Calculated properties

[RPBE] (103) DyNi₂Ge₂ surface (space group I4/mmm): adsorption energy of N by RPBE = 0.12 eV
[RPBE] (001) Rh₆SiAsP surface (space group I4mm): adsorption energy of N by RPBE = -0.45 eV, adsorption energy of O by RPBE = 0.80 eV, adsorption energy of N less that of O by RPBE = -1.25 eV
[RPBE] La3SnC (space group Pm-3m), (100) surface: adsorption energy of N by RPBE = -1.48 eV
[RPBE] (100) perovskite-type CeRh₃B surface: adsorption energy of N by RPBE = -0.62 eV, adsorption energy of O by RPBE = -1.10 eV, adsorption energy of N less that of O by RPBE = 0.47 eV
[RPBE] (131) LaNiGa₂ surface (space group Cmcm): adsorption energy of N by RPBE = -0.78 eV
[RPBE] (001) GdRuSi surface (space group P4/nmm): adsorption energy of N by RPBE = -1.00 eV
[RPBE] (11-21) ZrNiAl-type TbPdAl surface: adsorption energy of N by RPBE = -1.25 eV